Calculated properties

When AsNbO4 (P-1) is calculated with LDA (remark: doubtful: it includes the strain energy of another functional's geometry), the energy of formation is -2.3 eV per atom.
We ran LDA on BaYAg2 (P4/mmm) (remark: doubtful: it includes the strain energy of another functional's geometry) and found that its energy of formation is -0.3 eV per atom.
We ran HSE06 on L12 TaIr3 (Pm-3m) (remark: doubtful: it includes the strain energy of another functional's geometry) and found that its energy of formation is -0.9 eV per atom.
We ran r2SCAN+SOC on Ru5Pt (P-6m2) (remark: doubtful: it includes the strain energy of another functional's geometry) and found that its energy of formation is 0.0 eV per atom.
We ran GGA-PBEsol on Mg2CdHgSe4 (Cm) and found that its energy of formation is -0.8 eV per atom.
We ran r2SCAN+D3(BJ) on Au6Sn2Bi (C2/c) (remark: doubtful: it includes the strain energy of another functional's geometry) and found that its energy of formation is 0.0 eV per atom.
We ran MACE-MPA-0 (machine-learned potential) on ScZn2Ga2 (I4/mmm) and found that its energy of formation is -0.3 eV per atom.
We ran HSE06 on Ba2Sr2PBr5 (Immm) and found that its energy of formation is -2.2 eV per atom.